{"compound": "NbO4Si", "space_group": "P1", "method": "r2SCAN", "mass per unit volume [g/cm3]": 4.15, "decomposition energy ΔEd (compound minus competing phases) [meV per atom]": 42, "atomization energy per atom [eV per atom]": 6.61}
{"compound": "Dy2O3", "space_group": "R-3c", "method": "r2SCAN", "mass per unit volume [g/cm3]": 8.55, "experiment": "Dy2O3 (cubic, Ia-3): density 8.17 g/cm³ (theoretical density)"}
{"compound": "FeLa2Te4", "space_group": "C2", "method": "r2SCAN+rVV10", "mass per unit volume [g/cm3]": 6.34, "decomposition energy ΔEd (compound minus competing phases) [meV per atom]": 172, "atomization energy per atom [eV per atom]": 4.58}
{"compound": "BeCu2O4", "space_group": "Fd-3m", "method": "r2SCAN+U", "mass per unit volume [g/cm3]": 5.46, "decomposition energy ΔEd (compound minus competing phases) [meV per atom]": 159}